Simulation summary

| Compound | Space group | Theory | Formation enthalpy [eV atom⁻¹] |
|---|---|---|---|
| hexagonal Ca$_{2}$Y$_{2}$CBi$_{2}$ | P-6m2 | DFT-PBEsol | -0.36 |